In-Ga-O in the amorphous phase (In:Ga at. ratio 1:5), In atom (neighbours O at 2.11, 2.14, 2.16, 2.24, 2.34 and 2.36 Å; nearest metal Ga at 3.14 Å; 3.28 Å from the defect) at interstitial H (charge +1; as a hydroxyl; nearest metals Ga at 2.3 Å, Ga at 2.5 Å, In at 2.8 Å, Ga at 2.8 Å and In at 3.3 Å) by LAK ΔSCF on r2SCAN geometries (remark: not checked against measurements; a learned potential made the glass; includes a lasting rearrangement of the glass; without the cell's charged background, about 0.2 eV higher per unit of positive charge) => In 3d BE shift vs. mean In BE of the defect-free film 0.22 eV
polar orthorhombic (Pca21) ZrO2 with Sc on 12.5% of the cation sites and Mo on 6.25% of the cation sites, stress-free, one quasi-random Zr26Sc4Mo2O64 cell by r2SCAN+rVV10 => mean static k value at fixed strain 26.5, static dielectric constant along the long a axis at fixed strain 21.3, ε$_{22}$^S (static) 28.5, static dielectric constant parallel to the polarization axis c at constant strain 29.8
a-SiO$_2$ functionalized with OH at 4.1 groups/nm², Si atom (in CH5OSi; bonded to H, O and C, and to O of the surface) of the adsorbed product of the step O-SiHMe(OEt)* + H2O → O-SiHMe(OH)* + EtOH (earlier: SiHMe(OEt)2 binds at O-H and loses OEt as EtOH), θ = 0.69 nm⁻² by r2SCAN+rVV10 (remark: one small patch, and a learned potential made the glass; the surface is metastable, as it has a lower form; the product may have lower forms) => d(Si–H) 1.48 Å, d(Si–O) 1.66 Å, d(Si–C) 1.83 Å, Si(adsorbate)-O(surface) bond distance 1.64 Å, height h above the top non-H atom of the adsorbate-free slab 0.1 Å
amorphous In-Ga-Zn-O (In:Ga:Zn = 1:2:1), O atom (bonded to 2 Ga and 2 Zn; 3.58 Å from the defect) at interstitial H (charge +1; as a hydroxyl; nearest metals Ga at 2.4 Å, Ga at 2.4 Å, Zn at 2.6 Å, Zn at 2.7 Å and In at 2.8 Å) by LAK on r2SCAN geometries (remark: such values missed their lab check; a learned potential made the glass) => oxygen-17 quadrupolar coupling C_Q 3.58 MHz
beta-trisilicon tetranitride, Ge–vacancy complex (Ge$_{Si}$–V$_{N}$), most stable geometry for each charge state by hybrid DFT (HSE06) (remark: not checked against measurements) => P$_{min}$ (q = -1, E$_F$ at VBM), lowest principal value of the elastic dipole tensor P$_{ij}$ (P > 0 for expansion) -10.1 eV, middle of the three eigenvalues of the elastic dipole P, charge state q = -1, Fermi level pinned at the VBM, P > 0 for expansion -1.5 eV, largest principal value of the elastic dipole tensor in charge state -1 with the Fermi level at the VBM (positive for lattice expansion) 16.6 eV
(110) CuCl surface, ligand transfer Cl* + Zn(C2H5)2 → C2H5* + ZnCl(C2H5), which hands C2H5 to a top Cu atom (originally bonded to 3 Cl), surface area of 1.60 nm² per cell by HSE06-D3(BJ)//r2SCAN+rVV10 (remark: r2SCAN+rVV10 missed its lab check on barriers; the saddle may be that of another motion; the whole slab distorted, so it may not be the real surface) => ΔE‡ relative to the adsorbed state 0.78 eV, ΔE$_{TS}$ (relative to the separated reactants) 0.00 eV, reverse barrier height referenced to the adsorbed products 0.06 eV
bond-breaking step HCHO* → CH$_2$* + O* on oxygen-precovered ruthenium (0001), 11.8 O nm⁻², in-plane cell area 1.02 nm² by harmonic transition-state theory on r2SCAN+rVV10//rev-vdW-DF2 (remark: the same calculation in rev-vdW-DF2 missed its lab check on clean surfaces' barriers; the barrier may be too high, as the path starts above the reactants' lowest state; the layer rearranges into a higher form than its reference, and a lower one may exist) => log10 k$_f$(200 °C) in s⁻¹ -0.4, log10 k$_f$(300 °C) in s⁻¹ 2.0, log10 k$_f$(400 °C) in s⁻¹ 3.7, base-10 logarithm of the per-site reverse rate constant in s⁻¹ at 300 °C and unit coverages 0.5, common logarithm of the reaction probability per surface collision from the gas phase at 300 °C, layer blocking not included -9.6
In-Ga-O in the amorphous phase (In:Ga at. ratio 2:1), O atom (bonded to 1 In and 2 Ga; 2.61 Å from the defect) at an O vacancy (charge +2; the missing O was bonded to 4 In; nearest metals In at 2.2 Å, In at 2.4 Å, In at 2.6 Å, In at 2.7 Å and In at 3.5 Å) by LAK on r2SCAN geometries (remark: such values missed their lab check; a learned potential made the glass) => oxygen-17 quadrupolar coupling C_Q 3.96 MHz
niobium trialuminide (NbAl$_3$) (I4/mmm), S interstitial (S$_{i}$), in 1 bar H$_2$S + 1 bar H$_2$, provided no compound precipitates by PBEsol on rescaled r2SCAN geometries (remark: not checked against measurements) => log₁₀ solubility of S (S/host atomic ratio) at 100 °C -51.4, log₁₀ solubility of S (S/host atomic ratio) at 400 °C -29.8, log₁₀ solubility of S (S/host atomic ratio) at 800 °C -19.7
In-Zn-O in the amorphous phase (In:Zn at. ratio 1:5), O atom (bonded to 4 Zn at 1.94 to 2.02 Å) (the lower in coupling of 2 such), non-defective cell, melt-quench realization 4 by HSE06 on r2SCAN geometries (remark: such values missed their lab check; a learned potential made the glass) => oxygen-17 quadrupolar coupling C_Q -1.57 MHz
single Mn adatom at a square-microfacet (A-type) step on the Cu(111) surface by transition-state theory on r2SCAN+rVV10 (remark: this method missed its lab check on barriers; only a scale, as the barrier is under 3 kT) => on-terrace surface-diffusion hopping rate per path at 25 °C 4.4e+11 s⁻¹, on-terrace surface-diffusion hopping rate per path at 100 °C 5.7e+11 s⁻¹, on-terrace surface-diffusion hopping rate per path at 250 °C 7.6e+11 s⁻¹, on-terrace surface-diffusion hopping rate per path at 400 °C 8.9e+11 s⁻¹
subsurface interstitial O under the Si-terminated Mo3Si(110) surface, the most weakly bound atom of an adsorbed layer of 10.3 O atoms/nm² (7 per cell), with the others left on the surface, most stable site 2.15 to 4.3 Å deep by r2SCAN+rVV10 on rescaled rev-vdW-DF2 geometries (remark: the same calculation in rev-vdW-DF2 missed its lab check on pure metals) => energy relative to the O adatom 3.26 eV
otherwise H-terminated Si(110), band of the bend of SiH bonded to Ge and two Si (2 modes per cell) at the reacting site after the step Br* + H* → HBr(g) (at two bonded surface atoms (Ge-Br and Ge-H)), in-plane cell area of 1.3 nm² by r2SCAN+rVV10 (remark: the product may have lower forms) => harmonic wave number of the lowest-energy mode in the band 609 cm^-1, maximum harmonic wavenumber among the band's modes 642 cm^-1
rhombohedral BaTiO3 (R3m), Ga on Ti's site by hybrid DFT (HSE06) (remark: the host's gap is unsure; not checked against measurements) => trap level E$_t$ − E$_v$ (+1/−1) 0.81 eV, trap depth E$_c$ − E$_t$ (+1/−1) 3.34 eV
amorphous In-Ga-Zn-O (In:Ga:Zn = 2:1:3), Zn atom (bonded to 4 O; 2.71 Å from the defect) at an O vacancy holding two H (charge +2; as one H on metal and a hydroxyl; the missing O was bonded to 3 In and 1 Zn; nearest metals In at 2.1 Å, In at 2.1 Å, Zn at 2.5 Å, In at 2.6 Å and Zn at 3.2 Å) by DFT (r2SCAN) (remark: such values missed their lab check; a learned potential made the glass) => zinc-67 quadrupolar coupling C_Q 26.7 MHz, asymmetry η$_Q$ of the quadrupole coupling tensor 0.64
ordered Hf$_{0.5}$Zr$_{0.5}$O$_2$ (P2$_1$), substitutional Li impurity at the Hf site (Li$_{Hf}$), atomically ordered alloy by DD-RSH-CAM => closest lithium–oxygen distance, charge state +1 1.92 Å, off-center displacement of Li (charge state +1) 0.53 Å, closest lithium–oxygen distance, charge state 0 1.86 Å, off-center displacement of Li (charge state 0) 0.55 Å, closest lithium–oxygen distance, charge state -1 1.94 Å, off-center displacement of Li (charge state -1) 0.34 Å